formula & space group & case & theory & remark & result \\
\hline
L12 Fe$_3$Pt & Pm$\bar{3}$m, cubic & (111) slab, thickness t = 8.6 Å & PW91 & - & work function 4.87 eV \\
B2 RuAl & Pm-3m & (110) surface, 4.2 Å film & r²SCAN & doubtful: it includes the strain energy of another functional's geometry & surface energy 2.60 J/m² \\
Nb2AlC MAX phase & P63/mmc & neutral C vacancy, 32-atom cell, from the pure elements & PET-OMat-S (machine-learned potential) & - & formation energy 2.39 eV \\
rhombohedral BiSbSe$_3$ & R3m, rhombohedral & atomically thin sheet, thickness 1 layer & PBEsol+D3 & - & cleavage energy 0.55 J/m² \\
trigonal Al$_2$NP & P3m1, trigonal & (11$\bar{2}$0) slab, thickness t = 5.2 Å & LDA & - & ionization energy 5.41 eV \\
orthorhombic CdB$_4$Sn & Pmmm, orthorhombic & Sn-site As (As$_{Sn}$), 25% As-doped & PBEsol & doubtful & density of states within about 0.4 eV of the Fermi level 0.280 states/eV per atom \\
orthorhombic SiCO$_4$ & C222$_1$, orthorhombic & - & PBE+D3 & - & hole mass (harmonic mean over directions) 1.905 m_e; shear modulus (Hill average) 60.81 GPa; Young's modulus (Hill average) 139.2 GPa; highest zone-centre vibration of the computed cell 1179 cm⁻¹; energy of mixing from SiO2 and CO2 in the P41212 structure 6.215 meV/atom; Poisson's ratio (Hill average) 0.145 \\
epsilon-Bi2O3 & Pccn & (001) surface, 11.2 Å film & PBEsol & - & mean distance to the nearest neighbour 2.127 Å; distance between the film's outermost nuclei 11.43 Å; shortest distance between two atoms 2.077 Å \\
trigonal Na$_2$TeO$_3$ & P$\bar{3}$, trigonal & - & MACE-MPA-0 (machine-learned potential) & - & elastic constant C44 7.44 GPa; highest zone-centre vibration of the computed cell 713.5 cm⁻¹; Poisson's ratio (Hill average) 0.281; longitudinal speed of sound in a polycrystal 3.665 km/s; transverse speed of sound in a polycrystal 2.022 km/s; elastic Debye temperature 267.8 K \\
monoclinic CuNi$_2$I$_6$ & C2/m, monoclinic & atomically thin sheet, thickness 1 layer & PBE+D3(BJ) & not the ground state & magnetic moment 0.39 μB per atom \\
TiIrSi2 & Pmc21 & - & vdW-DF-cx & doubtful: it includes the strain energy of another functional's geometry & formation energy -0.55 eV per atom \\
monoclinic Ni$_2$GeSi & P2$_1$/m, monoclinic & - & PBE & - & formation energy -0.40 eV per atom \\
cubic Cs$_3$RbH$_4$ & Pm$\bar{3}$m, cubic & - & r²SCAN & - & bulk modulus 10 GPa \\
tetragonal ZrGeO$_4$ & I$\bar{4}$m2, tetragonal & (100) slab, thickness t = 7.6 Å & PBE & doubtful: it includes the strain energy of another functional's geometry & surface energy 0.74 J/m² \\
hexagonal SnGe & P6$_3$mc, hexagonal & (10$\bar{1}$0) slab, slab thickness 7.5 Å, H-passivated & r²SCAN & - & ionization energy 4.65 eV \\
monoclinic MgCd$_3$S$_4$ & P2$_1$/m, monoclinic & - & HSE06@PBE & - & computed band gap 1.50 eV \\